DFT results

zinc blende AlN with Mg on 16.7% of the cation sites and Hf on 16.7% of the cation sites, stress-free, one quasi-random Al32Mg8Hf8N48 cell by LDA (remark: not checked against measurements) => total energy relative to the wurtzite structure 55.6 meV per formula unit
rock-salt Al<sub>0.75</sub>Sc<sub>0.25</sub>N with 6.25% of the cations replaced by Mg and 2.08% of the N atoms removed for charge neutrality, zero external stress, random alloy modelled by one Al<sub>33</sub>Sc<sub>12</sub>Mg<sub>3</sub>N<sub>47</sub> SQS by HSE06 on r2SCAN+rVV10 geometries (remark: the same calculation in r2SCAN+rVV10 missed its lab check) => total energy relative to the wurtzite structure 113.6 meV per formula unit